Calculated properties

wurtzite GaN (P63mc), B on Ga's site next to interstitial Li, charge +1, Cs symmetry, local vibrational mode: the 9th highest of 9, in a phonon gap | r2SCAN meta-GGA (remark: its lab check passed, but had no case like this) | isotope shift of the harmonic wavenumber (⁶Li in place of ⁷Li at the defect's Li): 2.9 cm-1 | isotope shift of the harmonic wavenumber (¹⁰B in place of ¹¹B at the defect's B): 2.6 cm-1
monoclinic ZrO2 (P21/c), N on O's site next to Ti on Zr's site, charge +4, at a 3-fold site of O, C1 symmetry, local vibrational mode: the 2nd highest of 2, an asymmetric O-N-O stretch | r2SCAN meta-GGA (remark: its lab check passed, but had no case like this) | isotope shift of the harmonic wavenumber (¹⁵N in place of ¹⁴N at the defect's N): -18.4 cm-1 | isotope shift of the harmonic wavenumber (¹⁸O in place of ¹⁶O at an O 1.39 Å from the defect's N): -11.3 cm-1
4H-SiC, Mg atom occupying a Si lattice site adjacent to F in an interstitial position, 4H polytype, charge +1, C1 but nearly Cs symmetry, local vibrational mode: the highest of 5, mostly of atoms other than the defect's F and Mg, in a phonon gap | r2SCAN meta-GGA (remark: its lab check passed, but had no case like this; the ground state's spin is unsure) | isotope shift of the harmonic wavenumber (¹³C in place of ¹²C at a C 2.23 Å from the defect's Mg): -19.1 cm-1